{"formula": "ScGa3Al3N7", "sg": "Cm, #8", "case": "substitutional Cd impurity at the Al site (site 2 of 3), 1 in every 9 substituted", "xc": "DFT (PBEsol)", "ΔE_sub [eV]": 5.47}
{"formula": "Sr3IrN3", "sg": "P63/m, #176", "case": "substitutional C impurity at the N site, 1 in every 12 substituted", "xc": "MACE-MPA-0 (machine-learned potential)", "ΔE_sub [eV]": 1.49}
{"formula": "ordered SnS1.5Te0.5", "sg": "P1, #1", "case": "substitutional Se impurity at the Te site (site 1 of 2), 1 in every 4 substituted", "xc": "PET-OMAD-S (machine-learned potential)", "remark": "doubtful: it includes the strain energy of another functional's geometry", "ΔE_sub [eV]": -0.47}
{"formula": "ordered Ga0.375Al0.625As", "sg": "Pm, #6", "case": "substitutional Cd impurity at the Al site (site 2 of 5), 1 in every 10 substituted", "xc": "DFT (r2SCAN)", "ΔE_sub [eV]": 1.71}
{"formula": "SnGe4Se2Te3", "sg": "R3m", "case": "Sb substituting for Se (site 1 of 2), 1 in 8", "xc": "r²SCAN+SOC", "remark": "doubtful: it includes the strain energy of another functional's geometry", "ΔE_sub [eV]": 0.72}
{"formula": "Al4As3Sb", "sg": "Amm2", "case": "P substituting for Sb, 1 in 4", "xc": "hybrid DFT (HSE06)", "remark": "doubtful: it includes the strain energy of another functional's geometry", "ΔE_sub [eV]": -1.00}
{"formula": "Sr4GaSi3", "sg": "Pmm2, #25", "case": "substitutional As impurity at the Si site (site 1 of 3), 1 in every 12 substituted", "xc": "DFT (PBEsol)", "ΔE_sub [eV]": -0.71}
{"formula": "Sc2GeSe4", "sg": "I41/amd, #141", "case": "substitutional Bi impurity at the Ge site, 1 in every 4 substituted", "xc": "DFT (PBEsol)", "ΔE_sub [eV]": 0.64}
{"formula": "Mg2Si (dimagnesium silicide)", "sg": "Pnma, #62", "case": "substitutional Ba impurity at the Mg site (12-fold site), 1 in every 16 substituted", "xc": "optPBE-vdW", "ΔE_sub [eV]": 0.69}
{"formula": "ZrSnS2Te2", "sg": "P3m1", "case": "W substituting for Sn (next to 6 Te), 1 in 8", "xc": "MACE-MPA-0 (machine-learned potential)", "remark": "doubtful: it includes the strain energy of another functional's geometry", "ΔE_sub [eV]": 0.39}
{"formula": "Pd2GeO6", "case": "substitutional As impurity at the O site (next to 2 Ge and 1 Pd) in a sheet, 1 in every 30 substituted", "xc": "DFT (PBEsol)", "ΔE_sub [eV]": 3.53}
{"formula": "ζ′-Au5Sn", "case": "substitutional Pd impurity at the Sn site, 1 in every 4 substituted", "xc": "DFT (r2SCAN)", "remark": "doubtful", "ΔE_sub [eV]": -0.03}